Computed values

compound & space group & method & result \\
\hline
rhombohedral Ra₃SrZn₂W₂O₁₂ & R3m, no. 160 & r2SCAN & mean Bader charge on radium atoms 1.64 e; mean Bader charge on strontium atoms 1.67 e; mean Bader charge on zinc atoms 1.39 e; mean Bader charge on tungsten atoms 3.07 e; mean Bader charge on oxygen atoms -1.29 e \\
VCoSb & F-43m & r2SCAN & real part ε1 of the complex permittivity for 633 nm light 14; imaginary part of the dielectric constant at a wavelength of 633 nm 19 \\